DFT results

1. MoIr, (110) surface slab, around 10 Å thick, {100} surface in the parent cubic setting: PBEsol+SOC DOS near EF (about ±0.2 eV) 0.941 states/eV per atom
2. (100) Sc₄Ga₂O surface (I4/mmm), 8.4 Å thick: DFT-PBEsol DOS near EF (about ±0.2 eV) 0.841 states/eV per atom
3. Sc5Ag4Al (P4/mmm), (110) surface, 7.2 Å film: DFT-HSE06 DOS near EF (about ±0.2 eV) 0.746 states/eV per atom
4. TaCu5 (P4/mmm), (110) surface, 7.7 Å film: optPBE-vdW DOS near EF (about ±0.2 eV) 0.596 states/eV per atom